{"compound": "C₃₄H₁₈O₂", "space_group": "C2", "method": "HSE", "theoretical direct band gap [eV]": 2.60, "theoretical energy gap including spin-orbit interaction [eV]": 2.45}
{"compound": "EuNb₂V₂O₁₁", "space_group": "R3̄m", "method": "HSE", "theoretical direct band gap [eV]": 0.25}
{"compound": "Na2Cr2AsSe6", "space_group": "C2/m", "method": "r²SCAN", "theoretical direct band gap [eV]": 0.67}
{"compound": "Na2CuBr4", "space_group": "C2/m", "method": "HSE", "theoretical direct band gap [eV]": 2.41}
{"compound": "KFeTiSe₃", "space_group": "P2₁/m", "method": "HSE", "theoretical direct band gap [eV]": 1.05}
{"compound": "CsYCuCl₅", "space_group": "C2/c", "method": "r²SCAN+rVV10", "theoretical direct band gap [eV]": 2.43}
{"compound": "RbV2AsO8", "space_group": "P-3", "method": "r²SCAN", "theoretical direct band gap [eV]": 3.10}
{"compound": "(NO₂)OsF₆", "space_group": "Cmmm", "method": "HSE", "theoretical direct band gap [eV]": 3.61}
{"compound": "Cs₂CaVCl₆", "space_group": "Fm3̄m", "method": "r²SCAN+U+rVV10", "theoretical direct band gap [eV]": 3.18}
{"compound": "Cu₆IrO₈Cl", "space_group": "Fm3̄m", "method": "HSE", "theoretical direct band gap [eV]": 2.46, "theoretical energy gap including spin-orbit interaction [eV]": 2.44}
{"compound": "FrCa(CO₃)F", "space_group": "P6̄2m", "method": "HSE", "theoretical direct band gap [eV]": 6.12, "theoretical energy gap including spin-orbit interaction [eV]": 6.11, "theoretical lowest direct bandgap including spin-orbit interaction [eV]": 6.11}
{"compound": "Cu₂GaBSe₄", "space_group": "I4̄", "method": "HSE", "theoretical direct band gap [eV]": 2.11, "theoretical energy gap including spin-orbit interaction [eV]": 2.08}
{"compound": "Fr₃RhF₆", "space_group": "Fm3̄m", "method": "HSE", "theoretical direct band gap [eV]": 4.68, "theoretical energy gap including spin-orbit interaction [eV]": 4.55, "theoretical lowest direct bandgap including spin-orbit interaction [eV]": 4.55}
{"compound": "K2CN4O5", "space_group": "P21/c", "method": "HSE", "theoretical direct band gap [eV]": 4.37, "theoretical energy gap including spin-orbit interaction [eV]": 4.33}
{"compound": "K3AlP2", "space_group": "P-1", "method": "HSE", "theoretical direct band gap [eV]": 1.41, "theoretical energy gap including spin-orbit interaction [eV]": 1.41}
{"compound": "BaYSe₂F", "space_group": "P4/mmm", "method": "HSE", "theoretical direct band gap [eV]": 2.66, "theoretical energy gap including spin-orbit interaction [eV]": 2.36}
{"compound": "La5O4F7", "space_group": "C2", "method": "HSE", "theoretical direct band gap [eV]": 6.47, "theoretical energy gap including spin-orbit interaction [eV]": 6.45}
{"compound": "apatite-type Ca₅V₃O₁₂F", "method": "HSE", "theoretical direct band gap [eV]": 5.58, "theoretical energy gap including spin-orbit interaction [eV]": 5.55}
{"compound": "La₂O₂(CO₃)", "space_group": "Cmcm", "method": "HSE", "theoretical direct band gap [eV]": 5.46, "theoretical energy gap including spin-orbit interaction [eV]": 5.46}
{"compound": "CrF₃", "space_group": "R3̄c", "method": "GW (G0W0@r²SCAN)", "theoretical direct band gap [eV]": 5.92, "theoretical energy gap including spin-orbit interaction [eV]": 5.89, "VBM quasiparticle weight Z": 0.74, "Z(CBM)": 0.74}
{"compound": "CaAg₄F₆", "space_group": "P1", "method": "HSE", "theoretical direct band gap [eV]": 2.57, "theoretical energy gap including spin-orbit interaction [eV]": 2.36}
{"compound": "(N2H5)(BF4)", "space_group": "C2/c", "method": "HSE", "theoretical direct band gap [eV]": 8.33, "theoretical energy gap including spin-orbit interaction [eV]": 8.29}
{"compound": "Cs₃VBr₆", "space_group": "R3̄c", "method": "HSE", "theoretical direct band gap [eV]": 2.89}
{"compound": "Fr2AgPS4", "space_group": "P-1", "method": "r²SCAN+rVV10", "theoretical direct band gap [eV]": 2.69, "theoretical energy gap including spin-orbit interaction [eV]": 2.56, "theoretical lowest direct bandgap including spin-orbit interaction [eV]": 2.68}